First-principles data

AgCu2TiW (110) surface [I4mm, tetragonal], 5.7 Å thick / DFT-r2SCAN / E_vac − EF: 4.16 eV
Sn2Si3Ge5 [Cm], Al substituting for Sn (site 2 of 2), 1 in 6 / AM05 / D(E) averaged from about 0.4 eV below to about 0.4 eV above EF: 0.102 states/eV per atom
wurtzite InN [P63mc], (10-10) surface, 9.2 Å film / DFT-HSE06 / EA: 4.66 eV; vs lab value: InN (P63mc): electron affinity = 5.8 eV
C2Hf3N [C2/m, monoclinic], substitutional Ta on the Hf site (TaHf) (site 1 of 2), substituted fraction x = 1/15 / DFT-PBEsol / ΔE_sub: 0.98 eV
Bi2OS2 [P4/nmm, tetragonal], free-standing 2D crystal, 1 ML / PET-OMAD-S+D3(BJ) (machine-learned potential) / cleaving energy: 0.92 J m⁻²
Mg2HgZnTe4 [R3m], (11-20) surface, 9.1 Å film / DFT-PBE / EA: 3.87 eV
Pt3PdGeSi3 [Pm], Sb substituting for Si (next to 1 Pd, 5 Pt and 2 Si), 1 in 12 / DFT-PBEsol / D(E) averaged from about 0.4 eV below to about 0.4 eV above EF: 0.276 states/eV per atom
ordered InP0.25As0.75 [Cm, monoclinic], substitutional Si on the As site (SiAs) (site 4 of 4), 8.33% Si doping / DFT-PBE / theoretical highest occupied to lowest unoccupied eigenvalue gap: 0.000 eV